HSE06@PBE predicts that Pb2Se2SnTe (P3m1) (at 1.5 GPa) has a calculated minimum direct energy gap of 0.453 eV.
r2SCAN meta-GGA predicts that the bismuth ruthenium iron oxide Bi2RuFeO6 (C2/m) (at 1.5 GPa) has a unit-cell parameter a of 5.883 Å, a b lattice parameter of 5.420 Å, a lattice constant c of 7.877 Å, a ρ_calc of 8.871 g/cm³, an avg. NN distance r_NN of 2.025 Å and a shortest Fe–neighbor distance in the first coordination shell of 1.964 Å.
PBE+U predicts that Mn3Na2O16Te3 (C2) has an atomic volume of 11.8 A^3/atom.
DFT (PBEsol) gives TiHf2NbO8 (P2) (-0.75% uniaxial strain along [010]) a maximum atom-resolved spin moment of 0.419 μB, an E_strain of 0.317 meV per atom and a stress along the uniaxial loading direction (positive for tension) of -0.802 GPa.
HSE06@PBE gives TaNbO5 (I4mm) a calculated E_gap of 3.17 eV.
LDA (VWN) predicts that NbNiAl2 (Fm-3m) (at 4.5 GPa) has an electronic density of states near the Fermi level (within about 0.2 eV) of 0.969 states/eV per atom and an average Fermi velocity of 2.880 10⁵ m/s.
DFT (PBEsol) predicts that AlInPSb (Pmm2) (-1.2% uniaxial strain along [001]) has a calculated minimum direct energy gap of 0.309 eV.
PET-OMAD-S (machine-learned potential) gives B2 YIr (Pm-3m) (remark: without LO-TO splitting) an ω_max(Γ) of 152 cm⁻¹.
r2SCAN meta-GGA predicts that L11 CuPt has an electronic density of states near the Fermi level (within about 0.2 eV) of 0.388 states/eV per atom, an average Fermi velocity of 8.031 10⁵ m/s and an E − E(P3m1) of -66.85 meV per atom.
DFT (PBE) gives a sheet of CeTe3 (+2% biaxial strain in its plane) a maximum atom-resolved spin moment of 0.616 μB.
AM05 predicts that the iron silicide FeSi (F-43m) has an electronic density of states near the Fermi level (within about 0.2 eV) of 1.535 states/eV per atom, an average Fermi velocity of 1.960 10⁵ m/s, a spin polarization around the Fermi energy of -67.96 % and a maximum atom-resolved spin moment of 1.065 μB.
DFT (PBE) gives the zirconium manganese telluride Zr6MnTe2 (P-62m) (+1.5% biaxial strain in the (10-10) plane) a net magnetization of 0.19 μB/atom.